{"formula": "FeRuS₄", "sg": "P2/m", "case": "neutral vacant ruthenium site (Va_Ru), +1.5% biaxial strain in the (010) plane of the ordered structure, 24-atom supercell", "xc": "GGA-PBE", "total magnetic moment per cell [Bohr magnetons]": 0.001, "highest spin moment of any atom [Bohr magnetons]": 0.000}
{"formula": "monoclinic ZrO2", "sg": "P21/c", "case": "Nb substituting for Zr, 25% Nb", "xc": "mBJ", "total magnetic moment per cell [Bohr magnetons]": 1, "highest spin moment of any atom [Bohr magnetons]": 0.878}
{"formula": "AlBaO₆PbTa", "sg": "I-4m2", "case": "nitrogen atom occupying an oxygen lattice site (N_O), 1-in-18 replacement", "xc": "GGA-PBEsol", "remark": "doubtful: the moment doesn't fit the electron count, so bands are partly filled on this k-mesh", "total magnetic moment per cell [Bohr magnetons]": 0.875, "highest spin moment of any atom [Bohr magnetons]": 0.487}
{"formula": "Mo₃S₄Te₄W", "sg": "P3m1", "case": "phosphorus atom occupying a sulfur lattice site (P_S) (site 3 of 4), 1-in-16 replacement", "xc": "rVV10", "remark": "doubtful", "total magnetic moment per cell [Bohr magnetons]": 0.248, "highest spin moment of any atom [Bohr magnetons]": 0.034}
{"formula": "GeN₂OSi", "sg": "Cc", "case": "aluminum atom occupying a germanium lattice site (Al_Ge), 16.7% Al-doped", "xc": "PBE+D3", "total magnetic moment per cell [Bohr magnetons]": 0.996, "highest spin moment of any atom [Bohr magnetons]": 0.070}
{"formula": "orthorhombic zinc silicon nitride", "sg": "Pna2₁", "case": "bismuth atom occupying a silicon lattice site (Bi_Si), 1-in-8 replacement", "xc": "r²SCAN", "total magnetic moment per cell [Bohr magnetons]": 1, "highest spin moment of any atom [Bohr magnetons]": 0.206}
{"formula": "MgO₆Sn₂Zn", "sg": "R3", "case": "neutral vacant tin site (Va_Sn) (site 1 of 2), simulation box of 40 atoms", "xc": "GGA-PBE", "total magnetic moment per cell [Bohr magnetons]": 4, "highest spin moment of any atom [Bohr magnetons]": 0.476}
{"formula": "cubic perovskite potassium trifluoromagnesate", "case": "bismuth atom occupying a magnesium lattice site (Bi_Mg), 1-in-7 replacement", "xc": "GGA-PBE", "total magnetic moment per cell [Bohr magnetons]": 1}